Simulation summary

LDA run on Bi4Te4SeS [#10] finished: formation energy per atom = -0.30 eV per atom
HSE06 run on WMoN [#129] (remark: doubtful: it includes the strain energy of another functional's geometry) finished: formation energy per atom = -0.11 eV per atom
HSE06 run on Ti2CuAl8 [#123] (remark: doubtful: it includes the strain energy of another functional's geometry) finished: formation energy per atom = -0.29 eV per atom
PET-MAD-S 1.6 (machine-learned potential) run on Sr3Ag2PdZn3Ga3 [#8] finished: formation energy per atom = -0.40 eV per atom